Task: estimate the HSE06 result for BiGeTe2 in No. 166.
Answer: bulk modulus K 53 GPa

Task: estimate the PET-MAD-S 1.6 (machine-learned potential) result for Rh2PtIn in I4/mmm.
Answer: single-crystal elastic constant C44 103.8 GPa, Hill-averaged Poisson ratio 0.344, aggregate compressional wave velocity V_P 4.633 km s⁻¹, transverse sound velocity v_t of the polycrystalline aggregate 2.259 km s⁻¹ and Debye temperature derived from elastic moduli 303.4 K

Task: estimate the PET-OMAD-S (machine-learned potential) result for B2NP in I-42d (+1% uniaxial strain along [100]).
Answer: strain energy E_s 1.056 meV/atom and longitudinal stress in uniaxial tension (+) or compression (−) 4.104 GPa

Q: What does rev-vdW-DF2 give for Zr4CN2 in No. 119 (lattice parameters set to Nb4CN2 values)?
A: The near-Fermi-level density of states (DOS, window half-width ≈ 0.2 eV) is 0.624 states/eV per atom.

Q: What does MS-PBEl give for CaSrSb in I4/mmm?
A: The cell volume per atom is 36.1 Å³/atom.

Q: What does HSE06 give for ScZn2 in P6/mmm (remark: without LO-TO splitting)?
A: The maximum zone-center phonon frequency (no LO-TO splitting) is 217 cm^-1.

Q: What does PET-MAD-S 1.6 (machine-learned potential) give for Mg2LiCuV2O8 in No. 38?
A: The bulk modulus K is 113 GPa.

Task: estimate the r2SCAN result for MgRh5 in R32 (remark: without LO-TO splitting).
Answer: maximum zone-center phonon frequency (no LO-TO splitting) 327 cm^-1

Q: What does MS-PBEl give for Ta3In in No. 223?
A: The near-Fermi-level density of states (DOS, window half-width ≈ 0.2 eV) is 1.445 states/eV per atom.

Task: estimate the HSE06 result for BaNiCuSi in No. 186.
Answer: computed band gap E_g 0.00 eV

Q: What does r2SCAN give for Co4Al3Si in P4/mmm?
A: The cell volume per atom is 11.1 Å³/atom.

Task: estimate the r2SCAN+D3(BJ)-ATM result for VAgGa2 in No. 123.
Answer: c-axis resistivity scaling figure of merit (ρ_0λ) 17.46 10⁻¹⁶ Ω m²